{"compound": "Ba7Rh(BO3)6", "space_group": "R-3", "method": "r2SCAN", "electron density of states mass [m_e]": 10, "effective density of conduction states at 300 K [per cm³]": 8.5e+20, "distance to the next conduction band of its spin [eV]": 2.31, "distance to the conduction bottom of the other spin [eV]": 2.08, "hole mass [m_e]": 31, "hole density of states mass [m_e]": 8.1}
{"compound": "Pa8TiS17", "space_group": "C2/m", "method": "r2SCAN", "states at Fermi level with spin-orbit coupling [per eV per atom]": 0.65}